Computed values

Formula  Space group  Case  Theory  Result
La8N4S3Se3  Pm, #6  (001) in-plane biaxial strain of -0.75%  DFT (PBEsol)  longest distance from N to its first shell of neighbours 2.414 Å; strain normal to the (001) plane 0.614 %
Sc3In2AlN6  C2/m, #12  (001) in-plane biaxial strain of -0.8%  DFT (PBEsol)  longest distance from N to its first shell of neighbours 2.361 Å; strain normal to the (001) plane 0.590 %
TaNb2N3  Amm2, #38  -  DFT (PBE)  longest distance from N to its first shell of neighbours 2.226 Å